Calculated properties

Calculations on ordered Hg0.4Zn0.6Te0.2S0.4Se0.4 in No. 6 with Stillinger-Weber (force field) yield a bulk modulus K of 66 GPa.
With HSE06@PBE, we obtain for the (110) beta-YPS surface (thickness t = 16.1 Å) a theoretical energy gap of 5.97 eV.
Calculations on yttrium monoaluminate in No. 167 with GGA-PBE yield a formation enthalpy of -3.28 eV atom⁻¹. As measured, YAlO3 (perovskite, Pnma) has a formation enthalpy of -1813.4 kJ/mol (298 K).
With GGA-PBE, we obtain for the (11-20) ScAlP2 surface in No. 156 (thickness t = 8.0 Å) (remark: doubtful: it includes the strain energy of another functional's geometry) a surface energy γ of 0.73 J/m2.